Computed values

Task: estimate the r²SCAN+rVV10 result for an inhibitor layer of acetic acid (bound by AcOH + OH* → C2H3O2* + H2O) on amorphous SiO2 film surface with an areal OH density of 4.1/nm² (1.45 nm² supercell, coverage of 0.7 molecules/nm²) (remark: one patch of a glass that a learned potential made; the slab has a lower form).
Answer: vdW surface coverage fraction 0.14, largest opening diameter 11.4 angstrom and mean h_top of the molecules, measured from the surface 2.2 angstrom

Task: estimate the r²SCAN+rVV10 result for an inhibitor layer of phenylphosphonic acid (bound by PhPO3H2 → PC6H6O3* + ½ H2) on clean Ru(0001) surface (1.57 nm² supercell, coverage of 0.6 molecules/nm²).
Answer: vdW surface coverage fraction 0.30, largest opening diameter 7.9 angstrom and mean h_top of the molecules, measured from the surface 4.6 angstrom

Task: estimate the r²SCAN+rVV10 result for an inhibitor layer of butylphosphonic acid (bound by BuPO3H2 → PC4H10O3* + H*) on bare (001) face of TiSi2 in the C54 structure (Strukturbericht notation) (1.57 nm² supercell, coverage of 0.6 molecules/nm²) (remark: sensitive to the site; the slab has a lower form).
Answer: vdW surface coverage fraction 0.28, largest opening diameter 8.4 angstrom and mean h_top of the molecules, measured from the surface 5.0 angstrom